Relaxed structures from a DFT study of Bi at the Σ11 (332)[1-10] symmetric tilt grain boundary in fcc Cu

They can include metastable forms and reference structures, such as a clean host or a free molecule. Learned potentials proposed many of the starting structures, and made any amorphous part.

A periodic cell (BiCu247), relaxed in r2SCAN with the first 40 atoms held:
248
Lattice="10.1135 0 0 5.0567 11.8591 0 0 0 24.1077" pbc="T T T"
Cu 1.264 0.145 0.593
Cu 3.793 0.145 0.593
Cu 6.321 0.145 0.593
Cu 8.849 0.145 0.593
Cu 2.528 2.314 0.646
Cu 5.057 2.314 0.646
Cu 7.585 2.314 0.646
Cu 10.113 2.314 0.646
Cu 3.793 4.415 1.07
Cu 6.321 4.415 1.07
Cu 8.849 4.415 1.07
Cu 11.377 4.415 1.07
Cu 5.057 6.715 1.414
Cu 7.585 6.715 1.414
Cu 10.113 6.715 1.414
Cu 12.641 6.715 1.414
Cu 6.321 8.959 1.498
Cu 8.849 8.959 1.498
Cu 11.377 8.959 1.498
Cu 13.906 8.959 1.498
Cu 3.793 3.03 22.609
Cu 6.321 3.03 22.609
Cu 8.849 3.03 22.609
Cu 11.377 3.03 22.609
Cu 2.528 0.786 22.694
Cu 5.057 0.786 22.694
Cu 7.585 0.786 22.694
Cu 10.113 0.786 22.694
Cu 6.321 10.344 23.037
Cu 8.849 10.344 23.037
Cu 11.377 10.344 23.037
Cu 13.906 10.344 23.037
Cu 3.793 6.074 23.515
Cu 6.321 6.074 23.515
Cu 8.849 6.074 23.515
Cu 11.377 6.074 23.515
Cu 5.057 8.244 23.462
Cu 7.585 8.244 23.462
Cu 10.113 8.244 23.462
Cu 12.641 8.244 23.462
Cu 5.056 10.946 2.35
Cu 7.584 10.945 2.348
Cu 10.114 10.945 2.347
Cu 12.643 10.944 2.349
Cu 1.264 1.292 2.695
Cu 3.794 1.294 2.697
Cu 6.32 1.294 2.698
Cu 8.849 1.292 2.695
Cu 2.53 3.428 2.975
Cu 5.056 3.435 2.983
Cu 7.583 3.428 2.976
Cu 10.113 3.423 2.971
Cu 3.793 5.633 3.289
Cu 6.321 5.633 3.289
Cu 8.848 5.62 3.27
Cu 11.38 5.62 3.269
Cu 5.059 7.871 3.574
Cu 7.583 7.871 3.563
Cu 10.114 7.867 3.551
Cu 12.648 7.871 3.564
Cu 8.845 9.93 4.15
Cu 6.317 9.933 4.159
Cu 11.381 9.929 4.151
Cu 13.91 9.932 4.159
Cu 2.52 0.214 4.606
Cu 5.056 0.209 4.611
Cu 7.592 0.213 4.607
Cu 10.112 0.212 4.615
Cu 1.264 2.38 4.915
Cu 3.793 2.38 4.921
Cu 6.317 2.38 4.922
Cu 8.846 2.379 4.915
Cu 2.532 4.55 5.191
Cu 7.579 4.549 5.192
Cu 10.113 4.543 5.179
Cu 5.056 4.559 5.207
Cu 8.843 6.726 5.453
Cu 11.384 6.728 5.452
Cu 3.796 6.755 5.498
Cu 6.319 6.754 5.498
Cu 10.113 8.845 5.924
Cu 5.057 8.891 5.991
Cu 7.571 8.887 5.974
Cu 12.656 8.888 5.975
Cu 6.308 10.994 6.539
Cu 8.819 11.009 6.498
Cu 11.406 11.008 6.498
Cu 13.918 10.993 6.54
Cu 2.518 1.32 6.851
Cu 5.056 1.313 6.86
Cu 7.593 1.321 6.852
Cu 10.112 1.321 6.85
Cu 3.798 3.483 7.139
Cu 6.317 3.483 7.139
Cu 8.849 3.489 7.127
Cu 11.379 3.489 7.127
Cu 2.552 5.629 7.409
Cu 7.563 5.628 7.41
Cu 10.114 5.629 7.39
Cu 5.057 5.658 7.426
Cu 8.788 7.7 7.706
Cu 11.44 7.702 7.706
Cu 3.812 7.811 7.796
Cu 6.303 7.809 7.797
Cu 5.054 9.857 8.52
Cu 7.461 9.862 8.486
Cu 12.761 9.863 8.483
Bi 10.11 9.761 8.7
Cu 1.252 0.27 8.784
Cu 8.859 0.271 8.784
Cu 3.742 0.357 8.809
Cu 6.369 0.356 8.807
Cu 2.518 2.506 9.084
Cu 5.059 2.494 9.098
Cu 7.6 2.506 9.085
Cu 10.115 2.49 9.072
Cu 3.797 4.635 9.363
Cu 6.317 4.635 9.363
Cu 8.848 4.644 9.354
Cu 11.378 4.644 9.354
Cu 10.114 6.834 9.605
Cu 7.573 6.861 9.63
Cu 12.655 6.86 9.629
Cu 5.058 6.867 9.653
Cu 3.791 8.794 10.661
Cu 6.32 8.796 10.658
Cu 7.586 11.046 10.691
Cu 12.645 11.046 10.693
Cu 5.059 11.063 10.673
Cu 10.115 11.237 10.812
Cu 8.814 8.579 10.945
Cu 11.413 8.576 10.946
Cu 1.266 1.549 10.998
Cu 8.861 1.549 10.998
Cu 3.783 1.583 11.042
Cu 6.343 1.581 11.041
Cu 2.52 3.686 11.403
Cu 5.06 3.684 11.412
Cu 7.6 3.686 11.403
Cu 10.117 3.682 11.395
Cu 3.793 5.861 11.449
Cu 6.324 5.86 11.45
Cu 8.851 5.889 11.45
Cu 11.379 5.89 11.449
Cu 6.308 11.774 12.68
Cu 8.81 11.785 12.721
Cu 11.416 11.785 12.722
Cu 13.918 11.773 12.679
Cu 5.055 9.597 12.759
Cu 7.567 9.609 12.809
Cu 10.112 9.626 12.833
Cu 12.656 9.609 12.811
Cu 3.786 7.486 13.147
Cu 6.32 7.486 13.145
Cu 8.85 7.469 13.21
Cu 11.369 7.468 13.211
Cu 1.265 2.926 13.522
Cu 3.793 2.923 13.527
Cu 6.324 2.922 13.527
Cu 8.852 2.927 13.521
Cu 2.526 5.179 13.459
Cu 5.056 5.185 13.459
Cu 7.587 5.179 13.459
Cu 10.113 5.171 13.459
Cu 2.513 0.974 14.468
Cu 5.057 0.965 14.464
Cu 7.601 0.973 14.469
Cu 10.114 0.973 14.457
Cu 6.315 10.607 14.796
Cu 8.844 10.605 14.82
Cu 11.381 10.605 14.821
Cu 13.91 10.607 14.796
Cu 5.055 8.445 15.062
Cu 7.579 8.444 15.089
Cu 10.112 8.446 15.108
Cu 12.645 8.443 15.09
Cu 3.789 6.23 15.354
Cu 6.321 6.231 15.354
Cu 8.85 6.219 15.372
Cu 11.375 6.219 15.373
Cu 2.53 3.988 15.618
Cu 5.058 3.992 15.616
Cu 7.586 3.988 15.619
Cu 10.115 3.986 15.62
Cu 1.262 1.957 16.286
Cu 3.793 1.955 16.279
Cu 6.322 1.955 16.279
Cu 8.854 1.957 16.286
Cu 5.057 11.665 16.704
Cu 7.583 11.665 16.711
Cu 10.114 11.665 16.715
Cu 12.645 11.665 16.711
Cu 6.318 9.477 17.001
Cu 8.848 9.475 17.016
Cu 11.381 9.475 17.016
Cu 13.909 9.477 17.001
Cu 5.055 7.284 17.272
Cu 7.584 7.28 17.282
Cu 10.112 7.278 17.292
Cu 12.641 7.28 17.283
Cu 3.793 5.086 17.569
Cu 6.322 5.085 17.568
Cu 8.851 5.08 17.577
Cu 11.378 5.08 17.578
Cu 2.53 2.986 18.106
Cu 5.057 2.987 18.103
Cu 7.584 2.986 18.106
Cu 10.114 2.986 18.111
Cu 1.263 0.874 18.619
Cu 3.792 0.875 18.62
Cu 6.32 0.875 18.619
Cu 8.849 0.874 18.619
Cu 5.057 10.535 18.917
Cu 7.583 10.534 18.921
Cu 10.114 10.534 18.925
Cu 12.644 10.534 18.921
Cu 3.791 8.345 19.199
Cu 6.318 8.345 19.199
Cu 8.847 8.343 19.206
Cu 11.376 8.344 19.206
Cu 5.056 6.163 19.494
Cu 7.584 6.161 19.498
Cu 10.113 6.159 19.503
Cu 12.641 6.161 19.499
Cu 3.793 4.019 19.934
Cu 6.32 4.019 19.934
Cu 8.848 4.017 19.939
Cu 11.378 4.017 19.939
Cu 2.528 1.966 20.547
Cu 5.057 1.967 20.547
Cu 7.585 1.966 20.546
Cu 10.113 1.965 20.547
Cu 6.321 11.585 20.824
Cu 8.849 11.585 20.825
Cu 11.379 11.586 20.824
Cu 13.908 11.585 20.823
Cu 5.056 9.381 21.129
Cu 7.584 9.38 21.131
Cu 10.112 9.38 21.133
Cu 12.642 9.381 21.131
Cu 3.793 7.237 21.414
Cu 6.321 7.236 21.414
Cu 8.849 7.236 21.416
Cu 11.378 7.236 21.416
Cu 2.529 5.02 21.754
Cu 5.057 5.02 21.752
Cu 7.584 5.019 21.753
Cu 10.113 5.018 21.755

A periodic cell (BiCu247), relaxed in r2SCAN with the first 40 atoms held:
248
Lattice="10.1135 0 0 5.0567 11.8591 0 0 0 24.1077" pbc="T T T"
Cu 1.264 0.145 0.593
Cu 3.793 0.145 0.593
Cu 6.321 0.145 0.593
Cu 8.849 0.145 0.593
Cu 2.528 2.314 0.646
Cu 5.057 2.314 0.646
Cu 7.585 2.314 0.646
Cu 10.113 2.314 0.646
Cu 3.793 4.415 1.07
Cu 6.321 4.415 1.07
Cu 8.849 4.415 1.07
Cu 11.377 4.415 1.07
Cu 5.057 6.715 1.414
Cu 7.585 6.715 1.414
Cu 10.113 6.715 1.414
Cu 12.641 6.715 1.414
Cu 6.321 8.959 1.498
Cu 8.849 8.959 1.498
Cu 11.377 8.959 1.498
Cu 13.906 8.959 1.498
Cu 3.793 3.03 22.609
Cu 6.321 3.03 22.609
Cu 8.849 3.03 22.609
Cu 11.377 3.03 22.609
Cu 2.528 0.786 22.694
Cu 5.057 0.786 22.694
Cu 7.585 0.786 22.694
Cu 10.113 0.786 22.694
Cu 6.321 10.344 23.037
Cu 8.849 10.344 23.037
Cu 11.377 10.344 23.037
Cu 13.906 10.344 23.037
Cu 3.793 6.074 23.515
Cu 6.321 6.074 23.515
Cu 8.849 6.074 23.515
Cu 11.377 6.074 23.515
Cu 5.057 8.244 23.462
Cu 7.585 8.244 23.462
Cu 10.113 8.244 23.462
Cu 12.641 8.244 23.462
Cu 7.581 10.947 2.346
Cu 10.114 10.947 2.341
Cu 12.646 10.946 2.348
Cu 5.057 10.946 2.357
Cu 1.261 1.306 2.687
Cu 3.791 1.309 2.683
Cu 6.324 1.309 2.684
Cu 8.854 1.306 2.687
Cu 2.529 3.445 2.974
Cu 5.057 3.448 2.978
Cu 7.585 3.445 2.974
Cu 10.114 3.444 2.971
Cu 3.794 5.646 3.29
Cu 6.32 5.645 3.29
Cu 8.849 5.639 3.28
Cu 11.38 5.639 3.28
Cu 5.058 7.881 3.571
Cu 7.584 7.876 3.57
Cu 10.115 7.87 3.563
Cu 12.646 7.876 3.571
Cu 8.846 9.93 4.141
Cu 11.381 9.93 4.143
Cu 6.322 9.934 4.171
Cu 13.906 9.934 4.173
Cu 2.517 0.23 4.583
Cu 5.057 0.23 4.573
Cu 7.597 0.229 4.584
Cu 10.114 0.223 4.609
Cu 1.261 2.405 4.902
Cu 3.793 2.403 4.903
Cu 6.322 2.404 4.904
Cu 8.853 2.406 4.902
Cu 2.532 4.578 5.192
Cu 5.058 4.583 5.203
Cu 7.583 4.577 5.193
Cu 10.114 4.577 5.186
Cu 3.797 6.779 5.505
Cu 6.32 6.778 5.505
Cu 8.845 6.76 5.487
Cu 11.385 6.76 5.487
Cu 10.114 8.867 5.945
Cu 5.059 8.898 6.009
Cu 7.588 8.894 5.999
Cu 12.642 8.895 6.002
Cu 8.825 11.022 6.448
Cu 11.403 11.021 6.449
Cu 6.315 10.999 6.534
Cu 13.913 10.998 6.535
Cu 2.513 1.344 6.81
Cu 5.059 1.333 6.812
Cu 7.604 1.344 6.811
Cu 10.115 1.339 6.83
Cu 3.797 3.508 7.122
Cu 6.321 3.509 7.122
Cu 8.852 3.515 7.117
Cu 11.379 3.514 7.117
Cu 2.537 5.678 7.407
Cu 5.058 5.69 7.426
Cu 7.58 5.678 7.408
Cu 10.116 5.674 7.399
Cu 8.844 7.819 7.803
Cu 11.385 7.82 7.804
Cu 3.797 7.851 7.831
Cu 6.321 7.852 7.831
Cu 10.114 9.881 8.176
Cu 5.056 9.886 8.509
Cu 7.581 9.888 8.467
Cu 12.646 9.885 8.473
Cu 1.248 0.28 8.749
Cu 3.739 0.304 8.679
Cu 6.379 0.304 8.678
Cu 8.87 0.279 8.75
Cu 2.523 2.481 9.054
Cu 5.059 2.465 9.06
Cu 7.595 2.481 9.055
Cu 10.115 2.486 9.056
Cu 3.799 4.613 9.345
Cu 6.316 4.613 9.345
Cu 8.847 4.619 9.344
Cu 11.382 4.618 9.344
Cu 7.569 6.806 9.617
Cu 10.114 6.8 9.605
Cu 12.661 6.807 9.616
Cu 5.059 6.843 9.653
Cu 3.787 8.788 10.604
Cu 6.327 8.788 10.604
Bi 10.117 10.782 10.603
Cu 5.059 11.067 10.668
Cu 7.468 11.084 10.666
Cu 12.764 11.083 10.667
Cu 1.258 1.539 10.986
Cu 8.867 1.54 10.987
Cu 3.765 1.576 11.009
Cu 6.359 1.576 11.008
Cu 8.791 8.395 10.968
Cu 11.436 8.395 10.965
Cu 5.06 3.65 11.389
Cu 2.518 3.662 11.39
Cu 7.603 3.662 11.39
Cu 10.117 3.656 11.389
Cu 3.798 5.824 11.446
Cu 6.322 5.824 11.447
Cu 8.852 5.842 11.454
Cu 11.38 5.842 11.453
Cu 5.055 9.576 12.729
Cu 6.301 11.776 12.694
Cu 8.8 11.779 12.719
Cu 11.427 11.781 12.721
Cu 13.927 11.776 12.696
Cu 7.56 9.579 12.793
Cu 12.664 9.578 12.794
Cu 10.112 9.489 12.962
Cu 3.79 7.459 13.135
Cu 6.318 7.459 13.135
Cu 8.835 7.387 13.252
Cu 11.386 7.388 13.25
Cu 1.266 2.886 13.512
Cu 3.796 2.875 13.504
Cu 6.322 2.873 13.502
Cu 8.852 2.885 13.51
Cu 2.534 5.131 13.461
Cu 5.058 5.145 13.453
Cu 7.581 5.129 13.461
Cu 10.114 5.122 13.47
Cu 2.517 0.948 14.482
Cu 5.057 0.931 14.473
Cu 7.597 0.949 14.486
Cu 10.114 0.954 14.483
Cu 6.312 10.581 14.79
Cu 8.84 10.579 14.825
Cu 11.383 10.578 14.827
Cu 13.91 10.58 14.79
Cu 5.055 8.421 15.05
Cu 7.578 8.42 15.087
Cu 12.645 8.418 15.088
Cu 10.112 8.387 15.152
Cu 3.79 6.203 15.347
Cu 6.322 6.203 15.346
Cu 8.848 6.166 15.394
Cu 11.377 6.167 15.394
Cu 2.533 3.948 15.618
Cu 7.583 3.947 15.618
Cu 10.114 3.943 15.631
Cu 5.059 3.959 15.609
Cu 1.268 1.927 16.304
Cu 3.797 1.926 16.292
Cu 6.318 1.925 16.293
Cu 8.848 1.926 16.306
Cu 5.057 11.636 16.708
Cu 7.582 11.636 16.716
Cu 10.114 11.636 16.723
Cu 12.646 11.635 16.717
Cu 11.382 9.45 17.025
Cu 6.319 9.452 16.997
Cu 8.846 9.451 17.024
Cu 13.909 9.451 16.997
Cu 10.113 7.242 17.313
Cu 5.056 7.261 17.264
Cu 7.585 7.256 17.281
Cu 12.641 7.256 17.282
Cu 8.85 5.048 17.592
Cu 11.38 5.049 17.592
Cu 3.794 5.063 17.564
Cu 6.323 5.063 17.564
Cu 2.534 2.965 18.116
Cu 5.057 2.97 18.111
Cu 7.581 2.964 18.117
Cu 10.114 2.96 18.123
Cu 1.263 0.85 18.624
Cu 3.792 0.853 18.624
Cu 6.321 0.853 18.624
Cu 8.849 0.851 18.625
Cu 5.056 10.513 18.918
Cu 7.582 10.514 18.925
Cu 10.113 10.514 18.931
Cu 12.644 10.514 18.926
Cu 3.792 8.327 19.197
Cu 6.318 8.327 19.196
Cu 8.846 8.325 19.211
Cu 11.377 8.325 19.212
Cu 5.056 6.147 19.489
Cu 7.583 6.145 19.499
Cu 10.113 6.139 19.514
Cu 12.642 6.145 19.5
Cu 3.793 4.008 19.941
Cu 6.319 4.008 19.941
Cu 8.848 4 19.948
Cu 11.379 4 19.948
Cu 2.529 1.952 20.547
Cu 5.057 1.955 20.546
Cu 7.584 1.953 20.547
Cu 10.113 1.951 20.549
Cu 6.32 11.573 20.827
Cu 8.849 11.574 20.828
Cu 11.379 11.574 20.828
Cu 13.908 11.573 20.827
Cu 5.057 9.37 21.13
Cu 7.583 9.369 21.133
Cu 10.113 9.369 21.137
Cu 12.643 9.37 21.134
Cu 3.795 7.228 21.412
Cu 6.32 7.228 21.411
Cu 8.849 7.228 21.418
Cu 11.38 7.228 21.418
Cu 2.53 5.016 21.756
Cu 5.057 5.018 21.754
Cu 7.585 5.017 21.756
Cu 10.114 5.013 21.76

A periodic cell (BiCu247), relaxed in r2SCAN with the first 40 atoms held:
248
Lattice="10.1135 0 0 5.0567 11.8591 0 0 0 24.1077" pbc="T T T"
Cu 1.264 0.145 0.593
Cu 3.793 0.145 0.593
Cu 6.321 0.145 0.593
Cu 8.849 0.145 0.593
Cu 2.528 2.314 0.646
Cu 5.057 2.314 0.646
Cu 7.585 2.314 0.646
Cu 10.113 2.314 0.646
Cu 3.793 4.415 1.07
Cu 6.321 4.415 1.07
Cu 8.849 4.415 1.07
Cu 11.377 4.415 1.07
Cu 5.057 6.715 1.414
Cu 7.585 6.715 1.414
Cu 10.113 6.715 1.414
Cu 12.641 6.715 1.414
Cu 6.321 8.959 1.498
Cu 8.849 8.959 1.498
Cu 11.377 8.959 1.498
Cu 13.906 8.959 1.498
Cu 3.793 3.03 22.609
Cu 6.321 3.03 22.609
Cu 8.849 3.03 22.609
Cu 11.377 3.03 22.609
Cu 2.528 0.786 22.694
Cu 5.057 0.786 22.694
Cu 7.585 0.786 22.694
Cu 10.113 0.786 22.694
Cu 6.321 10.344 23.037
Cu 8.849 10.344 23.037
Cu 11.377 10.344 23.037
Cu 13.906 10.344 23.037
Cu 3.793 6.074 23.515
Cu 6.321 6.074 23.515
Cu 8.849 6.074 23.515
Cu 11.377 6.074 23.515
Cu 5.057 8.244 23.462
Cu 7.585 8.244 23.462
Cu 10.113 8.244 23.462
Cu 12.641 8.244 23.462
Cu 5.058 10.947 2.347
Cu 7.586 10.947 2.349
Cu 12.643 10.947 2.349
Cu 10.114 10.95 2.351
Cu 1.268 1.304 2.69
Cu 3.796 1.308 2.694
Cu 6.322 1.308 2.694
Cu 8.849 1.304 2.69
Cu 2.53 3.446 2.982
Cu 7.585 3.447 2.982
Cu 10.115 3.441 2.976
Cu 5.058 3.451 2.986
Cu 3.794 5.644 3.3
Cu 6.322 5.645 3.3
Cu 8.85 5.638 3.284
Cu 11.379 5.638 3.286
Cu 5.059 7.869 3.581
Cu 7.584 7.872 3.571
Cu 10.116 7.872 3.567
Cu 12.648 7.871 3.573
Cu 6.317 9.932 4.156
Cu 8.849 9.93 4.154
Cu 11.38 9.929 4.154
Cu 13.911 9.931 4.156
Cu 2.531 0.219 4.597
Cu 5.058 0.22 4.604
Cu 7.585 0.22 4.599
Cu 10.114 0.221 4.593
Cu 1.268 2.398 4.907
Cu 3.795 2.405 4.916
Cu 6.32 2.405 4.916
Cu 8.848 2.398 4.907
Cu 2.53 4.579 5.212
Cu 5.058 4.585 5.221
Cu 7.586 4.579 5.212
Cu 10.114 4.57 5.193
Cu 3.798 6.769 5.529
Cu 6.321 6.77 5.529
Cu 8.847 6.762 5.49
Cu 11.384 6.762 5.492
Cu 5.058 8.893 6.005
Cu 7.567 8.897 5.98
Cu 10.115 8.892 5.977
Cu 12.663 8.896 5.981
Cu 6.319 10.999 6.509
Cu 8.845 10.988 6.51
Cu 11.382 10.988 6.51
Cu 13.909 10.999 6.509
Cu 2.533 1.326 6.822
Cu 5.058 1.325 6.83
Cu 7.584 1.326 6.822
Cu 10.115 1.329 6.814
Cu 3.798 3.508 7.141
Cu 6.319 3.508 7.142
Cu 8.847 3.5 7.128
Cu 11.384 3.501 7.126
Cu 10.116 5.659 7.4
Cu 2.542 5.678 7.451
Cu 5.059 5.69 7.465
Cu 7.576 5.677 7.451
Cu 8.798 7.855 7.75
Cu 11.434 7.856 7.751
Cu 3.81 7.856 7.855
Cu 6.31 7.856 7.854
Cu 10.113 9.921 8.442
Cu 5.056 9.915 8.462
Cu 7.576 9.908 8.468
Cu 12.651 9.909 8.466
Cu 1.258 0.273 8.721
Cu 3.79 0.263 8.727
Cu 6.327 0.263 8.728
Cu 8.859 0.274 8.721
Cu 10.116 2.451 9.05
Cu 2.545 2.439 9.059
Cu 7.573 2.438 9.06
Cu 5.06 2.454 9.071
Cu 8.812 4.529 9.375
Cu 11.42 4.529 9.373
Cu 3.804 4.591 9.382
Cu 6.314 4.591 9.383
Cu 5.059 6.848 9.72
Cu 7.484 6.849 9.722
Cu 12.747 6.847 9.721
Bi 10.117 6.982 9.861
Cu 3.815 8.88 10.561
Cu 6.3 8.879 10.563
Cu 8.763 9.074 10.631
Cu 11.464 9.08 10.628
Cu 5.06 11.101 10.636
Cu 7.55 11.154 10.634
Cu 10.116 11.153 10.63
Cu 12.685 11.155 10.634
Cu 1.266 1.5 10.967
Cu 3.804 1.485 10.978
Cu 6.32 1.484 10.979
Cu 8.859 1.5 10.967
Cu 10.117 3.551 11.448
Cu 2.567 3.53 11.453
Cu 7.554 3.53 11.453
Cu 5.061 3.556 11.456
Cu 3.826 5.72 11.499
Cu 6.292 5.722 11.499
Cu 8.742 5.617 11.563
Cu 11.487 5.615 11.564
Cu 5.059 9.546 12.717
Cu 7.564 9.55 12.75
Cu 10.116 9.544 12.75
Cu 12.668 9.549 12.749
Cu 6.313 11.725 12.662
Cu 8.845 11.696 12.656
Cu 11.389 11.694 12.655
Cu 13.92 11.725 12.662
Cu 3.796 7.427 13.125
Cu 6.322 7.428 13.124
Cu 8.843 7.418 13.14
Cu 11.387 7.417 13.142
Cu 2.565 5.116 13.545
Cu 5.058 5.125 13.517
Cu 7.551 5.118 13.544
Cu 10.114 5.137 13.519
Cu 1.271 2.903 13.603
Cu 3.802 2.885 13.62
Cu 6.319 2.885 13.619
Cu 8.85 2.902 13.602
Cu 2.53 0.897 14.434
Cu 5.06 0.881 14.429
Cu 7.589 0.897 14.433
Cu 10.117 0.912 14.44
Cu 8.848 10.544 14.773
Cu 11.382 10.543 14.773
Cu 6.318 10.554 14.769
Cu 13.912 10.554 14.769
Cu 5.059 8.404 15.042
Cu 7.583 8.4 15.053
Cu 10.115 8.396 15.052
Cu 12.648 8.399 15.054
Cu 3.799 6.213 15.388
Cu 6.316 6.214 15.386
Cu 8.848 6.204 15.383
Cu 11.381 6.203 15.384
Cu 2.532 3.972 15.69
Cu 5.059 3.979 15.678
Cu 7.587 3.973 15.688
Cu 10.117 3.973 15.675
Cu 1.27 1.916 16.258
Cu 3.799 1.913 16.251
Cu 6.321 1.913 16.25
Cu 8.85 1.916 16.257
Cu 5.06 11.627 16.685
Cu 7.588 11.625 16.684
Cu 10.116 11.622 16.684
Cu 12.645 11.625 16.684
Cu 6.324 9.447 16.983
Cu 8.853 9.443 16.986
Cu 11.381 9.443 16.986
Cu 13.911 9.446 16.983
Cu 5.058 7.273 17.286
Cu 7.587 7.268 17.285
Cu 10.115 7.266 17.284
Cu 12.643 7.268 17.286
Cu 3.795 5.079 17.607
Cu 6.322 5.079 17.606
Cu 8.852 5.076 17.604
Cu 11.379 5.075 17.606
Cu 2.532 2.959 18.098
Cu 5.058 2.961 18.095
Cu 7.585 2.959 18.098
Cu 10.115 2.959 18.097
Cu 1.265 0.849 18.599
Cu 3.794 0.849 18.597
Cu 6.321 0.849 18.596
Cu 8.849 0.849 18.599
Cu 5.058 10.516 18.905
Cu 7.586 10.516 18.905
Cu 10.115 10.516 18.907
Cu 12.643 10.516 18.905
Cu 3.791 8.337 19.2
Cu 6.321 8.337 19.2
Cu 8.849 8.336 19.2
Cu 11.376 8.336 19.2
Cu 5.056 6.159 19.512
Cu 7.585 6.157 19.512
Cu 10.113 6.157 19.512
Cu 12.641 6.158 19.513
Cu 3.793 4.002 19.938
Cu 6.321 4.002 19.937
Cu 8.849 4.001 19.937
Cu 11.379 4.001 19.937
Cu 2.529 1.948 20.534
Cu 5.057 1.948 20.534
Cu 7.585 1.948 20.534
Cu 10.114 1.949 20.535
Cu 6.322 11.577 20.816
Cu 8.85 11.577 20.816
Cu 11.379 11.577 20.816
Cu 13.908 11.577 20.816
Cu 5.057 9.378 21.128
Cu 7.586 9.379 21.128
Cu 10.114 9.379 21.128
Cu 12.642 9.379 21.128
Cu 3.793 7.238 21.419
Cu 6.322 7.238 21.419
Cu 8.85 7.237 21.419
Cu 11.378 7.238 21.419
Cu 2.529 5.016 21.753
Cu 5.057 5.016 21.753
Cu 7.586 5.016 21.753
Cu 10.114 5.016 21.752
